Zn at the Σ9 (114)[1-10] symmetric tilt grain boundary in bcc Mo, one solute atom per 0.84 nm²
functional: RPBE
remark: only its sign in r2SCAN was checked against measurements
ΔW<sub>sep</sub> per solute atom (Rice-Wang), as-cleaved solute site, negative for embrittlement: -1.08 eV